{"compound": "amorphous SiO2 with 4.1 Si-CH3 per nm²", "system": "recoil ejection of Si(CH3)2 from the surface, kick along the outward normal to the group Si(CH3)2 as a whole, which has 2 Si-O bonds to the surface and whose Si lies 2.64 Å below the highest atom, 1.45 nm² cell at 0 K, one trajectory after a recoil of 15.83 eV", "method": "r²SCAN molecular dynamics", "remark": "a learned potential made the glass", "restoring force on the Si(CH3)2 group at t = 72.18 fs [eV/Å]": 0.72, "restoring force on the Si(CH3)2 group at t = 89.35 fs [eV/Å]": 4.14, "restoring force on the Si(CH3)2 group at t = 116.35 fs [eV/Å]": -0.18, "restoring force on the Si(CH3)2 group at t = 150.71 fs [eV/Å]": 1.20, "restoring force on the Si(CH3)2 group at t = 189.79 fs [eV/Å]": -0.21, "restoring force on the Si(CH3)2 group at t = 233.27 fs [eV/Å]": 0.44}